amorphous InGaZnO₄ quenched at 270 K/ps, O atom (bonded to 2 Ga and 1 Zn; to 2 Ga and 2 Zn without the defect; 3.54 Å from the defect) at an O vacancy (charge +2; the missing O was bonded to 1 In and 2 Zn; nearest metals Zn at 2.6 Å, Zn at 2.7 Å, In at 3.1 Å, Zn at 3.5 Å and Ga at 3.6 Å) by HSE06 on r2SCAN geometries (remark: such values missed their lab check; a learned potential made the glass; includes a lasting rearrangement of the glass) -> ¹⁷O NMR quadrupolar coupling parameter C_Q 5.07 MHz